Computed values

rocksalt MgO, lithium atom occupying a magnesium lattice site (Li(Mg)), charge 0, spin 1/2, about C4v symmetry, nucleus: O with 5 Mg at 2.14 to 2.21 Å and 1 Li at 2.30 Å, with the most spin by r2SCAN on HSE06 geometries (remark: HSE06, which gave the structure, may spread the hole too far) → electric quadrupole interaction constant eQV_zz/h of O-17 -8.04 MHz, Voronoi spin population of the atom 0.423 electrons
m-HfO2, zirconium–titanium complex (Zr(Hf)–Ti(Hf)), charge +1, spin 1/2, about C1 symmetry, nucleus: O with 3 Hf at 2.15 to 2.24 Å and 1 Ti at 2.24 Å, 2.83 Å from the atom with the most spin by r2SCAN on HSE06 geometries → electric quadrupole interaction constant eQV_zz/h of O-17 -1.63 MHz, Voronoi spin population of the atom 0.018 electrons
beta-Ga2O3, rhenium atom occupying a gallium lattice site (Re(Ga)), charge +3, spin 1/2, on the Ga site with 6 O at a mean 2.00 Å, about Cs symmetry, nucleus: O with 3 Ga at 1.94 to 2.15 Å and 1 Re at 2.02 Å, 2.02 Å from the atom with the most spin, mean of 2 alike by r2SCAN on HSE06 geometries → electric quadrupole interaction constant eQV_zz/h of O-17 -2.41 MHz, Voronoi spin population of the atom 0.043 electrons
α-Al2O3 (R-3c), Hf on Al's site next to interstitial H, charge -1, spin 1/2, about C1 symmetry, nucleus: O with 3 Al at 1.81 to 1.91 Å and 1 Hf at 2.09 Å, 2.09 Å from the atom with the most spin by HSE06 (remark: the sign means little, as η is near 1) → electric quadrupole interaction constant eQV_zz/h of O-17 2.65 MHz, ηQ 0.92